{"compound": "PtNi₄Ta", "space_group": "F4̄3m, No. 216", "method": "DFT (r2SCAN)", "site moments (Ta) [μB]": -0.06, "site moments (Ni) [μB]": 0.26}